formula, system, method, remark, "ΔE_ads, reactive, from the gas phase (exothermic < 0) [eV]"
"Si(nPr)Cl3 adsorbed on hydroxylated monoclinic HfO2(-111), with 2.3 terminal OH and 2.3 bridging OH per nm²", "coverage 0.76 per nm², reacted: split into SiC3H7Cl2 (on Hf and O) and Cl (on Hf), 1 Si-Cl bond opened", rev-vdW-DF2//r2SCAN+rVV10, not checked against measurements; other products may be lower, -2.12
SiF₃ on the (101) face of low-cristobalite SiO₂ bearing 4.9 single silanol groups per nm², "coverage 0.61 per nm², reacted: its Si on 1 O, H came loose from the slab, and in the surface 2 O-H bonds opened and 1 O-H bond formed", HSE06-D3//r2SCAN+rVV10, the same calculation in r2SCAN+rVV10 missed its lab check; other products may be lower, -1.07
SiH₃Cl on the bare p(2×2)-reconstructed Si(100) surface with buckled dimers, "coverage 0.85 per nm², reacted: split into SiH3 (on Si) and Cl (on Si), 1 Si-Cl bond opened", ωB97M-V//r2SCAN+rVV10, the same calculation in r2SCAN+rVV10 missed its lab check; other products may be lower, -2.40